Simulation summary

With r2SCAN on HSE06 geometries, we obtain for Ge replacing Si paired with B replacing C in 4H-SiC (4H polytype, charge +1, spin 1, on the hexagonal site of Si and the quasi-cubic site of C, about C1 symmetry, nucleus: Si with 3 C at 1.88 to 1.89 Å and 1 B at 1.93 Å, 1.93 Å from the atom with the most spin) (remark: the ground state is unsure; the isotropic part lacks core polarization) an isotropic HFCC of ²⁹Si of 16.8 MHz and an axial spin-dipolar term b of the ²⁹Si A-tensor (A∥ = a_iso + 2b) of 0.49 MHz. Calculations on Cl in an interstitial position paired with a substitutional Se atom in Si (charge 0, spin 1/2, about Cs symmetry, nucleus: Si with 3 Si at 2.33 to 2.36 Å and 1 Se at 2.46 Å, with the most spin, mean of 2 alike) with HSE06 (remark: probably depends on the cell's size; sensitive to the k-mesh; the isotropic part lacks core polarization) yield an isotropic HFCC of ²⁹Si of -6.96 MHz and an axial spin-dipolar term b of the ²⁹Si A-tensor (A∥ = a_iso + 2b) of -6.27 MHz.